When LaRhAu (space group P2₁/c) is calculated with r2SCAN meta-GGA, the optical dielectric constant (real part, 633 nm) is 4.8 and the imaginary part of the dielectric constant at a wavelength of 633 nm is 22.
We ran r2SCAN meta-GGA on Zr5CoZn4 (space group P4/mmm) and found that its optical dielectric constant (real part, 633 nm) is 5.4 and its imaginary part of the dielectric constant at a wavelength of 633 nm is 25.
When YScRhIr (space group F-43m) is calculated with r2SCAN meta-GGA, the optical dielectric constant (real part, 633 nm) is -8.5 and the imaginary part of the dielectric constant at a wavelength of 633 nm is 11.
We ran r2SCAN meta-GGA on EuMn4Al8 (space group I4/mmm) and found that its optical dielectric constant (real part, 633 nm) is 0.69 and its imaginary part of the dielectric constant at a wavelength of 633 nm is 15.